Simulation summary

crystal & space group & functional & result & experiment \\
\hline
Ag1 Cu7 & Fm-3m, cubic & DFT (r2SCAN) & Cu 3d contribution to N(E_F) in states per eV per Cu atom 0.091; Ag 4d contribution to N(E_F) in states per eV per Ag atom 0.062 & - \\
Co1 La2 N1 Pd1 & P4/mmm, tetragonal & DFT (r2SCAN) & reflectance dip wavelength 720 nm; reflectance at the dip 45 % & - \\
LaCm2N3 & C2/m, monoclinic & DFT (r2SCAN) & m(La) 0.06 μ_B & - \\
CrFeRh4Ga2 & P4/mmm & DFT (r2SCAN) & G 99.3 GPa; modulus of elasticity 258 GPa; transverse contraction ratio 0.30; density 10.1 g cm⁻³; bulk modulus −V(∂P/∂V) 215 GPa; universal anisotropy 0.48 & - \\
Na2 Si1 Te4 Zn1 & I-42m, tetragonal & r²SCAN+rVV10 & number of 3d electrons per zinc atom in filled states 10; Zn 3d-band center vs. VBM (occupied states) -6.66 eV; number of 3p electrons per silicon atom in filled states 2.5; number of 5s electrons per tellurium atom in filled states 1.8; Te 5s-band center vs. VBM (occupied states) -10.58 eV; number of 5p electrons per tellurium atom in filled states 4.7 & - \\
Bi2 Rh1 & P21/c, monoclinic & DFT (r2SCAN) & G 44.5 GPa; modulus of elasticity 115 GPa; transverse contraction ratio 0.29; density 11.6 g cm⁻³; bulk modulus −V(∂P/∂V) 90.9 GPa; universal anisotropy 0.97 & density 11.86 g/cm³ (arsenopyrite, 298 K) \\
Pb1 Rb1 Sb1 & P63mc, hexagonal & r²SCAN shifted to the HSE06 gap + spin-orbit coupling & zero-frequency electronic refractive index 3.76; high-frequency dielectric constant 14.1; refractive index at a wavelength of 589 nm 3.65; long-wavelength refractive-index anisotropy 0.936; birefringence at 589 nm 1.145; optical absorption edge at 1 μm⁻¹ (direct transitions only) 0.36 eV & - \\
Cl7 Cs1 K2 Sn2 & Imm2, orthorhombic & r²SCAN+rVV10 & formation enthalpy -1.75 eV/atom & - \\
Cl8 Fe2 Ga1 & Cm, monoclinic & r²SCAN+U+rVV10 & main component V_zz of the EFG tensor at Ga 4.14 ×10²¹ V/m²; Ga-site field-gradient asymmetry parameter 0.15; magnitude of the Ga quadrupole coupling constant 17.1 MHz; highest nuclear quadrupole resonance frequency of gallium 8.60 MHz & - \\
C1 Mg23 Nd6 & Fm-3m, cubic & DFT (r2SCAN) & unscreened free-electron (Drude) plasma energy 1.92 eV; lowest plasmon energy 11.19 eV; localized surface plasmon resonance quality factor −ε_1/ε_2 at 633 nm 0.43; percentage of solar radiation absorbed by an opaque slab 32 %; visible transmittance T_vis at a film thickness of 10 nm 20 %; ⟨ε_2^inter⟩ (800–2500 nm) 59 & - \\
Al1 Mn3 Nb2 & P63/mmc, hexagonal & DFT (r2SCAN) & slope of ln(magnetic moment) vs. ln(volume) 2.11; bulk modulus −V(∂P/∂V) 114 GPa & - \\
Ac1 Bi2 Na3 Se6 & C2/m, monoclinic & r²SCAN + spin-orbit coupling & electronic band gap at the r2SCAN+SOC level 1.70 eV & - \\
Ac1 B2 K3 O6 & P-3m1, trigonal & DFT (r2SCAN) & distance between the nearest boron and oxygen atoms 1.38 Å; distance between the nearest actinium and oxygen atoms 2.50 Å; distance between the nearest potassium and oxygen atoms 2.69 Å & - \\
Mn1 Mo1 Ta1 W1 & F-43m, cubic & DFT (r2SCAN) & formation enthalpy 0.01 eV/atom & - \\
Ir1 Pt3 Si4 Zr2 & P-4m2, tetragonal & DFT (r2SCAN) & L* (CIELAB colour) 77; CIELAB a* (+ red, − green) 0.00; b* (CIELAB color) -1; CIELAB chroma C* 1 & - \\
Bi1 Zn5 & P6/mmm, hexagonal & DFT (r2SCAN) & ε″ (interband, 0.5 eV) 153; ε″ (interband, 0.75 eV) 83; ε″ (interband, 1 eV) 65; ε″ (interband, 1.25 eV) 41; ε″ (interband, 1.5 eV) 37; ε″ (interband, 2 eV) 33 & - \\